First-principles data

a-HfO$_2$ on monolayer MoS$_2$, mean line of the regular Mo atoms inside the monolayer MoS2 in a stack
functional: PBEsol on HSE06+D3(BJ) geometries
remark: one small model of the interface
standard deviation of the initial-state Mo 3d core-level shift across atoms: 0.04 eV

h-BN on monolayer MoS2, mean line of the regular Mo atoms inside the monolayer MoS2 in a stack
functional: PBEsol on HSE06+D3(BJ) geometries
remark: one small model of the interface
standard deviation of the initial-state Mo 3d core-level shift across atoms: 0.01 eV

pair of Mo(110) electrodes separated by amorphous Al$_2$O$_3$, mean line of the regular Mo atoms inside the electrode in a stack
functional: PBEsol on r2SCAN geometries
remark: one small model of the interface; the stack has a lower, rebuilt form
standard deviation of the initial-state Mo 3d core-level shift across atoms: 0.01 eV